Simulation summary

formula & case & theory & remark & ΔE$_B$(O 1s) with respect to the pristine-film O average [eV] \\
\hline
amorphous InGaZnO4 of low density (5.24 g/cm³) & O atom (neighbours Ga at 1.85 Å (which has 4 O), Zn at 1.94 Å (4 O), In at 2.15 Å (4 O); 2.47 Å from the defect) at an O vacancy (charge +2; the missing O was bonded to 1 In, 1 Ga and 1 Zn; nearest metals In at 2.3 Å, Zn at 2.4 Å, Ga at 2.8 Å, In at 3.1 Å and Ga at 3.4 Å) & LAK ΔSCF on r2SCAN geometries & not checked against measurements; a learned potential made the glass; without the cell's charged background, about 0.2 eV higher per unit of positive charge & 0.90 \\